With PBEsol on r²SCAN geometries, we obtain for dissolved Ta in RuTi (space group Pm-3m) (rich limits set by the pure elements or spontaneous vacancies, ignoring other compounds) (remark: the same calculation in r2SCAN missed its lab check) an equilibrium activation energy Q for diffusion via Ti vacancies in the Ru-rich limit, measured from its lowest-energy site of 5.40 eV and an equilibrium activation energy for diffusion by the Ti vacancy mechanism, relative to its most stable site (Ti-rich limit) of 7.30 eV. Calculations on Co dissolved in TiSi2 (titanium disilicide) (space group No. 63) (element-rich limits at μi = μi(pure element) or where a vacancy formation energy reaches zero, other compounds neglected) with PBEsol on r²SCAN geometries (remark: the same calculation in r2SCAN missed its lab check; this route is in doubt) yield an equilibrium activation energy for diffusion by the Ti vacancy mechanism, relative to its most stable site (Ti-rich limit) of 10.46 eV and an equilibrium activation energy Q for diffusion via Ti vacancies in the Si-rich limit, measured from its lowest-energy site of 5.67 eV. Calculations on Be dissolved in TiN (titanium nitride) (space group No. 225) (element-rich limits at μi = μi(pure element) or where a vacancy formation energy reaches zero, other compounds neglected) with DFT (r2SCAN) (remark: this method missed its lab check) yield an equilibrium activation energy for diffusion by the Ti vacancy mechanism, relative to its most stable site (Ti-rich limit) of 5.16 eV, an equilibrium activation energy Q for diffusion via N vacancies in the Ti-rich limit, measured from its lowest-energy site of 2.84 eV, an equilibrium activation energy Q for diffusion via Ti vacancies in the N-rich limit, measured from its lowest-energy site of 2.95 eV and an equilibrium activation energy for diffusion by the N vacancy mechanism, relative to its most stable site (N-rich limit) of 9.48 eV.